Relaxed structures from a DFT study of Ba on Hf's site next to a vacancy of O in HfO2 (P21/c); on the O site with 3 Hf at 2.04 to 2.14 Å

They can include metastable forms, forms that only their symmetry keeps from distorting, and reference structures, such as a clean host or a free molecule. Many lattices were held, and may come from another functional. Learned potentials proposed many of the starting structures, and made any amorphous part.

A supercell with the defect (1 Ba, 47 Hf and 95 O atoms, charge -2), relaxed in r2SCAN:
143
Lattice="-4.2489 10.3633 -5.2169 4.2489 10.3633 5.2169 11.0918 -5.1816 -5.2374" pbc="T T T"
O 6.074 6.569 -7.855
O 6.468 3.666 -7.68
O 6.708 9.042 -7.75
O 8.45 0.832 -7.018
O 3.332 6.021 -7.025
O 8.47 11.247 -7.028
Hf 5.103 4.973 -6.777
O 8.581 6.039 -6.764
Hf 5.099 10.111 -6.773
Hf 7.277 2.342 -6.322
Hf 2.191 7.537 -6.312
Hf 7.316 7.502 -6.333
O 9.044 3.404 -6.107
O 8.998 -1.706 -6.047
O 3.903 3.457 -6.025
O 3.914 8.62 -6.043
O 9.032 8.653 -6.044
O -1.288 8.748 -5.877
O 10.763 -3.834 -5.511
O 5.726 1.245 -5.34
O 10.847 1.269 -5.343
O 0.649 6.406 -5.347
O 5.726 6.418 -5.302
O 10.902 6.459 -5.304
O 10.861 11.549 -5.343
O 0.613 11.633 -5.332
O 5.691 11.6 -5.347
O 6.239 3.921 -5.112
O 1.118 9.094 -5.109
O 6.22 9.1 -5.134
O 8.036 1.724 -4.402
O 2.928 6.921 -4.406
O 2.907 12.095 -4.414
O 7.998 12.058 -4.441
O 7.999 6.975 -4.342
Hf 9.828 -2.446 -4.15
Hf 9.761 2.8 -4.16
Hf 9.685 13.141 -4.165
Hf -0.437 13.228 -4.156
Hf 4.663 2.816 -4.147
Hf 4.656 7.992 -4.148
Hf 9.761 7.987 -4.149
Hf 4.638 13.159 -4.147
Hf -0.395 8.015 -4.042
Ba -3.003 10.281 -3.836
Hf 6.887 0.196 -3.693
Hf 11.992 0.218 -3.713
Hf 1.767 5.392 -3.705
Hf 6.87 5.406 -3.716
Hf 11.976 5.414 -3.711
Hf 1.719 10.583 -3.688
Hf 6.848 10.555 -3.716
Hf 11.984 10.582 -3.721
Hf 6.861 15.761 -3.717
O 3.507 4.346 -3.459
O 8.595 4.334 -3.467
O 8.603 -0.899 -3.435
O 3.484 9.517 -3.441
O 8.585 9.5 -3.43
O 3.484 14.689 -3.437
O 8.544 14.67 -3.441
O 10.388 11.614 -2.763
O 5.302 1.328 -2.725
O 10.396 1.33 -2.75
O 0.197 6.501 -2.703
O 5.306 6.535 -2.721
O 10.382 6.51 -2.733
O 0.2 11.744 -2.701
O 5.3 11.695 -2.741
O 5.287 16.883 -2.739
O 5.785 -1.34 -2.492
O 5.807 3.845 -2.52
O 10.87 3.843 -2.532
O 0.682 3.865 -2.511
O 0.794 8.987 -2.462
O 5.793 9.028 -2.514
O 10.902 9.008 -2.521
O 0.706 14.246 -2.487
O 5.786 14.198 -2.511
O 7.612 0.84 -1.802
O 2.489 0.867 -1.768
O 7.592 6.024 -1.785
O 2.522 6.05 -1.811
O 12.692 6.066 -1.845
O 2.502 11.231 -1.801
O 7.61 11.223 -1.816
O 2.527 16.424 -1.776
Hf 4.212 -0.214 -1.499
Hf -0.904 4.964 -1.513
Hf 4.262 4.99 -1.545
Hf 9.326 4.968 -1.542
Hf -0.828 10.119 -1.456
Hf 9.337 10.145 -1.549
Hf 4.219 10.155 -1.542
Hf -0.896 15.329 -1.52
Hf 4.237 15.323 -1.53
Hf 1.338 2.425 -1.093
Hf 6.438 2.367 -1.106
Hf 11.499 2.371 -1.118
Hf 1.354 7.535 -1.069
Hf 6.44 7.562 -1.094
Hf 11.552 7.564 -1.094
Hf 6.451 12.738 -1.098
Hf 1.328 12.753 -1.08
Hf 1.304 17.928 -1.085
O 3.127 3.479 -0.907
O 8.162 3.431 -0.849
O 13.08 3.544 -0.822
O 3.077 8.636 -0.81
O 8.156 8.64 -0.813
O 3.064 13.817 -0.823
O 9.97 6.44 -0.128
O 4.873 6.456 -0.106
O 4.882 11.621 -0.14
O -0.004 19.246 -0.136
O 10.425 3.926 0.098
O 0.232 3.973 0.087
O 5.412 3.963 0.089
O 0.267 9.093 0.134
O 5.382 9.119 0.087
O 10.465 9.107 0.105
O 0.268 14.27 0.119
O 5.378 14.274 0.107
O 2.05 2.091 0.793
O 2.079 6.927 0.822
O 7.181 6.918 0.809
O 12.292 6.9 0.792
O 2.103 12.078 0.807
O 7.197 12.079 0.809
O 2.018 17.402 0.907
Hf 3.811 8.002 1.082
Hf 8.904 7.992 1.083
Hf 3.803 13.169 1.078
Hf 6.012 5.41 1.531
Hf 6.004 10.581 1.517
O 2.692 4.44 1.766
O 2.607 9.496 1.789
O 7.717 9.47 1.844
O 2.631 14.699 1.779
O 4.456 11.695 2.436
O 4.455 6.547 2.507
O 4.958 9.047 2.67
Hf 3.319 10.15 3.671
